Calculated properties

crystal, system, method, remark, Fermi level above the amorphous La2O3 VBM at which charge states +3 and +2 have equal formation energy [eV]
O vacancy with added H near the amorphous La2O3/amorphous SiO2 interface, 6.1 Å into the amorphous La2O3 from interface 1, TASK, one site in one model; a metastable level in HSE06; the passivant doesn't stay bonded at the defect; its depth differs with its charge; the same calculation in HSE06 missed its lab check, 3.15